hexagonal Cr5Si3 (P63/mcm): calculated and measured properties

Density. Calculations give 5.77 g/cm³ with r2SCAN+rVV10 and 5.72 g/cm³ with DFT (r2SCAN). In the lab it is 5.71 g/cm³ (hexagonal, stabilized by C, N or O).